Simulation summary

Formula  Space group  System  Method  Remark  Log10 of the net-transport (not tracer) diffusivity of Ca in cm²/s at 300 °C (in the basal plane)  Log10 of the net-transport (not tracer) diffusivity of Ca in cm²/s at 400 °C (in the basal plane)
CaSi₂ (calcium silicide)  R3̄m  0.2 at.% Ca-rich  RPBE + transition-state theory with r²SCAN vibrations  the same calculation in r2SCAN missed its lab check on diffusion in compounds; a lower path may exist  -24.0  -19.9